Computed values

(101) ordered Mg2Si0.5Ge0.5 surface [P4/mmm], film 10.9 angstroms in thickness by DFT (LDA) -> ⟨dNN⟩ 2.683 Å, film thickness (nucleus to nucleus) 8.718 Å, minimum interatomic distance 2.648 Å
Mg3ZnO4 [R-3m], (11-20) surface, 6.0 Å film by DFT-PBEsol -> ⟨dNN⟩ 1.995 Å, film thickness (nucleus to nucleus) 4.449 Å, minimum interatomic distance 1.973 Å
(100) GeSe2 surface [Fdd2], film 9.8 angstroms in thickness by DFT-PBE -> ⟨dNN⟩ 2.372 Å, film thickness (nucleus to nucleus) 8.581 Å, minimum interatomic distance 2.289 Å
SnBiSbTe4 [P21/m], two-dimensional structure, layer count 2 by rev-vdW-DF2 -> ⟨dNN⟩ 3.067 Å, distance between the outermost atomic planes 25.17 Å, mean spacing of neighbouring layers 13.95 Å